Computed values

DFT (LDA) gives Pb2GeHgTe4 in Cmmm an atomic volume of 29.6 A^3/atom.
PET-OMat-S (machine-learned potential) gives trigonal RuCoPbO6 in P312, #149 an incompressibility of 75 GPa.
DFT-r2SCAN gives tetragonal ordered In0.2Sc0.8N in I4/m, #87 a mh* (harmonic average over directions) of 0.452 m0, a Voigt–Reuss–Hill shear modulus of 145.3 GPa, an aggregate Young's modulus Y (VRH) of 352.9 GPa, a C11 of 381.4 GPa and a C12 of 111.7 GPa.
HSE06+D3 gives triclinic C4H8N2O2Se in P-1, #2 (-1% biaxial strain parallel to (010)) (remark: doubtful: the result may have an error that comes from the set-up or the analysis) a strain energy of 0.234 meV per atom.